| compound | space group | case | functional | mean distance to the closest neighbouring atom [Å] | distance between the top and bottom atomic planes of the slab [Å] | smallest interatomic separation [Å] |
|---|---|---|---|---|---|---|
| (010) orthorhombic Na3AlGeSe surface | No. 46 | 13.8 Å film | PBEsol | 2.754 | 12.02 | 2.511 |